Calculated properties

HSE06 run on Ti2Rh2Co2ZnAl [P-4m2] finished: calculated energy gap = 0.0 eV
PET-OMat-S (machine-learned potential) run on Fe2Ni12GaGe [I4/mmm] finished: bulk modulus B = 183 GPa
r²SCAN run on antiperovskite AlCLu3 (remark: without LO-TO splitting) finished: highest-frequency Γ mode without LO–TO splitting = 406 cm⁻¹
rev-vdW-DF2 run on h-BN [P63/mmc], -4.5% biaxial strain in the (0001) plane finished: CBM effective mass = 0.52 m_e